First-principles data

| Compound | Symmetry | Method | Remark | Energy relative to the P-3m1 order with 14% unlike pairs [meV/atom] |
|---|---|---|---|---|
| B4 Mo1 W1 | P-6m2 | PBE | doubtful: it includes the strain energy of another functional's geometry | 1.441 |